Computed values

SevenNet-l3i5 (machine-learned potential) predicts that Au2C3I (space group R-3m, #166) has a shear modulus (Hill average) of 34.61 GPa, a Young's modulus (Hill average) of 94.62 GPa, an elastic constant C11 of 178.4 GPa, an elastic constant C12 of 90.19 GPa, an elastic constant C13 of 100.6 GPa and an elastic constant C33 of 135.8 GPa.

PBE+D3(BJ) predicts that TiCl4 (space group P2/c) (on the lattice of ZrCl4) (remark: doubtful) has a mean electron effective mass of 5.71 electron masses.

DFT-PBEsol gives LiAsCr4O8 (space group I-4m2) (+1% biaxial strain in the (001) plane, other dimensions held) a mean distance to the nearest neighbour of 1.986 Å, a shortest distance from Li to its first shell of neighbours of 2.010 Å and a longest distance from Li to its first shell of neighbours of 2.010 Å.

DFT-PBEsol predicts that HfSiC2 (space group P63mc) (-2.25% biaxial strain in the (0001) plane, other dimensions held) has a calculated band gap of 0.75 eV.

DFT-PBEsol predicts that intermetallic MoAg (space group Cmmm, #65) (ε_[001] = +2%, uniaxial) has a density of states within about 0.2 eV of the Fermi level of 0.735 states/eV per atom.

DFT (LDA) gives BC8 C (remark: without LO-TO splitting) a highest zone-center phonon frequency of 1354 cm⁻¹. In experiments on C (diamond, Fd-3m), the highest zone-centre phonon is 1332 cm⁻¹ (single crystal, Raman).

DFT-r2SCAN predicts that PdNi3Si4 (palladium nickel silicide) (space group Pm, #6) has a density of states within about 0.2 eV of the Fermi level of 0.271 states/eV per atom.

rSCAN predicts that a sheet of CrFeBr6 (+0.8% biaxial strain in its plane) (remark: not the ground state) has a largest spin moment on one atom of 3.910 μB.

DFT-PBE predicts that In4AlP4Bi (space group Cm) has a volume of 27.5 Å³ per atom.

vdW-DF2 gives rhombohedral BiAlO3 (space group R3c, #161) (ε_[0001] = -2.4%, uniaxial) a mean electron effective mass of 0.44 electron masses.

DFT-PBEsol gives intermetallic W2PtAl5 (space group P4/mmm, #123) (cell parameters taken from W2NiAl5) a density of states within about 0.2 eV of the Fermi level of 0.478 states/eV per atom.

DFT-HSE06 gives zinc-blende InP (space group F-43m) (+1.2% biaxial strain in the (110) plane) a calculated band gap of 0.90 eV. In experiments on unstrained InP (F-43m), the band gap is 1.35 eV (300 K).